Simulation summary

| formula | symmetry | case | functional | remark | energy of substitution [eV] |
|---|---|---|---|---|---|
| LaYAl2 | P4/mmm | Cd substituting for Al, 1 in 16 | DFT-PBEsol | - | 0.13 |
| Ba2BiI | R-3m | La incorporated on the Ba sublattice, sublattice concentration 1/14 | MS-PBEl | doubtful: it includes the strain energy of another functional's geometry | 0.87 |
| Sr2CoMoO6 | I4/m | Ca substituting for Sr, 1 in 6 | DFT (r2SCAN) | not the ground state | 0.31 |
| Ca2ScMoO6 | C2/m | V substituting for Mo, 1 in 4 | hybrid DFT (HSE06) | doubtful: it includes the strain energy of another functional's geometry | -1.67 |
| SrH4O2Cl2 | C2/c | Br substituting for Cl, 1 in 8 | rVV10 | - | 0.47 |
| Hg5SeTe4 | Cm | Au incorporated on the Hg sublattice (site 5 of 5), sublattice concentration 1/15 | BEEF-vdW | doubtful: it includes the strain energy of another functional's geometry | 0.31 |
| Ag2In2STe3 | C2 | As substituting for S, 1 in 4 | hybrid DFT (HSE06) | doubtful: it includes the strain energy of another functional's geometry | 1.61 |
| In4Ga2N5As | P1 | Pb substituting for Ga (4-fold site), 1 in 4 | DFT (r2SCAN) | - | 1.52 |
| CrPd2Au | P4/mmm | Mo substituting for Cr, 1 in 8 | r2SCAN+rVV10 | doubtful: it includes the strain energy of another functional's geometry | 0.57 |
| tetragonal PdO | P42/mmc | P substituting for O, 1 in 16 | DFT-PBEsol | - | 0.80 |
| TiZr2TaSe8 | C2/m | Br substituting for Se (site 1 of 4), 1 in 16 | rVV10 | - | -0.47 |
| W5MoN6 | P3m1 | Nb incorporated on the W sublattice (site 5 of 5), sublattice concentration 1/20 | PET-MAD-S 1.6 (machine-learned potential) | - | -1.32 |
| cation-ordered rock-salt Li3NbO4 | - | Mn incorporated on the Li sublattice, sublattice concentration 1/12 | DFT (r2SCAN) | - | 2.61 |
| TaAt4 | C2/m | I incorporated on the At sublattice (site 3 of 3), sublattice concentration 1/24 | rev-vdW-DF2 | doubtful: it includes the strain energy of another functional's geometry | -0.52 |
| GaAl3B2P6 | C2 | As incorporated on the P sublattice (next to 2 Al and 2 B), sublattice concentration 1/18 | optB86b-vdW | doubtful: it includes the strain energy of another functional's geometry | 0.43 |
| Bi3GaO6 | P2_1/c | N incorporated on the O sublattice (site 2 of 3), sublattice concentration 1/24 | DFT (r2SCAN) | doubtful: it includes the strain energy of another functional's geometry | 4.20 |